PBE run on NiRuGeSi (Pm) finished: average distance d_avg from Ge to the 8 nearest atoms = 2.559 Å
PBE run on Pt2SiGe (Pmc21) finished: average distance d_avg from Ge to the 8 nearest atoms = 2.689 Å